DFT results

1. largely disordered LaTa electrode on a-ZrO2: r2SCAN meta-GGA (remark: a learned potential made the glass; this method failed its lab check) effective work function 3.602 eV
2. Ga2AsSb covered by a-La0.8Mg0.2O1.4: dielectric-dependent PBE0 (remark: a learned potential made the glass; this method failed its lab check) calculated insulator gap 5.193 eV
3. interface between Pt(111) and ZrSi(210): r2SCAN+rVV10 (remark: this method failed its lab check) work of separation 4.68 J/m², work of adhesion (at most twice the metal's surface energy) 4.20 J/m², contact angle 0 degrees
4. tetragonal Cu2ZnSiTe4(001) with a tetragonal SrHCl(001) overlayer: r2SCAN+rVV10 with HSE06 band edges valence offset (film less substrate) -2.54 eV, conduction offset (film less substrate) 1.62 eV
5. Pb(111) on WB(112) (α-MoB structure): r2SCAN+rVV10 work of separation 1.46 J/m², work of adhesion (at most twice the metal's surface energy) 0.93 J/m², contact angle 0 degrees, spacing 2.30 Å
6. Ir/diamond(001) metal-semiconductor junction: r2SCAN meta-GGA interface energy 4.38 J/m²
7. R-3 MnTiO3(01-12) on Pmc21 AlInN2(100) [wurtzite (11-20)]: r2SCAN+rVV10 with HSE06 band edges valence offset (film less substrate) -0.03 eV, conduction offset (film less substrate) 0.82 eV
8. tetragonal BaTiO3(100) with a cubic BeSe(110) overlayer: r2SCAN+rVV10 with HSE06 band edges valence offset (film less substrate) 1.56 eV, conduction offset (film less substrate) 1.61 eV
9. Cmcm CaSO4(010) on I4/mmm Ca2ZnN2(001): r2SCAN+rVV10 work of separation 0.61 J/m², shortest distance across 2.40 Å, interface dipole 0.77 eV
10. Ti on ZnSe(110): r2SCAN with HSE06 band edges (remark: this method failed a lab check: a barrier's change between two contacts on one III–V crystal; this method failed a lab check: a barrier's change between two nitrides or other such compounds on Si or Ge) electron barrier 0.46 eV, hole barrier 1.83 eV
11. LaPd5/Ge(110) metal-semiconductor junction: r2SCAN meta-GGA interface energy -0.65 J/m²
12. cubic ZnSe(110)/tetragonal ZnSnP2(110): r2SCAN+rVV10 work of separation 1.44 J/m², shortest distance across 2.31 Å, interface dipole 0.01 eV
13. hexagonal Dy(10-11)/cubic InSb(110): r2SCAN+rVV10 shortest distance across 2.98 Å, interface dipole -0.99 eV
14. Ti3Ag on amorphous HfO2: r2SCAN meta-GGA (remark: a learned potential made the glass; this method failed a lab check: effective work function on HfO₂) effective work function 3.586 eV
15. Pm-3m BaZrO3(100) on P63/mmc Ru(10-10): r2SCAN+rVV10 (remark: this method missed its lab check) electronic permittivity of the film along the normal 4.52
16. trigonal Ti3O(10-10)/cubic TbN(100): r2SCAN+rVV10 shortest distance across 1.97 Å, interface dipole 0.39 eV
17. cubic Co2FeSi(111)/hexagonal MoTe2(0001): r2SCAN+rVV10 (remark: this method failed a lab check: work of separation) work of separation 1.57 J/m²
18. tetragonal TaO2(110)/cubic InP(110): r2SCAN+rVV10 shortest distance across 1.71 Å, interface dipole -0.27 eV
19. monoclinic ScAl3N4(010) [wurtzite (11-20)] with a rhombohedral Al4C3(0001) overlayer: r2SCAN+rVV10 with HSE06 band edges valence offset (film less substrate) 1.41 eV, conduction offset (film less substrate) -1.48 eV
20. cubic GaAs(110) with a cubic BeTe(110) overlayer: r2SCAN+rVV10 valence offset (film less substrate) -0.19 eV
21. tetragonal InGaSb2(100) [zincblende (110)] with a cubic CoAl2O4(110) overlayer: r2SCAN+rVV10 with HSE06 band edges valence offset (film less substrate) -2.64 eV, conduction offset (film less substrate) 2.34 eV
22. Na(110) on Nb-ended Nb2AlC(0001) (211 MAX structure): r2SCAN+rVV10 work of separation 1.47 J/m², work of adhesion (at most twice the metal's surface energy) 0.53 J/m², contact angle 0 degrees, spacing 2.88 Å
23. P-3m1 Mg(OH)2(0001) on Fm-3m Pd(111): r2SCAN+rVV10 (remark: this method missed its lab check) static permittivity of the film's bulk crystal along the normal 4.10, electronic permittivity of the film's bulk crystal along the normal 2.56
24. Fm-3m PbTe(110) on P63/mmc MnTe(11-20): r2SCAN+rVV10 work of separation 0.44 J/m², shortest distance across 2.85 Å, interface dipole -0.47 eV